- amorphous GeSe2, one Ne atom: r2SCAN+rVV10 (remark: not checked against measurements; a learned potential made the glass) median over 5 cells of the minimum solution energy (relative to the free gas, negative if bound) -0.13 eV, ZPE-corrected solution energy at the most stable site (relative to the free gas, negative if bound, median of 5 cells) -0.12 eV
- BSG oxide with a 4:15 B-to-Si atomic ratio (simulation cell Si$_{30}$B$_{8}$O$_{72}$), one CO2 molecule: PBE0-D3(BJ) on r2SCAN+rVV10 geometries (remark: not checked against measurements; the glass is a bond-switching model; in some cells a lower site may be missing) median over 5 cells of the minimum solution energy (relative to the free gas, negative if bound) -0.41 eV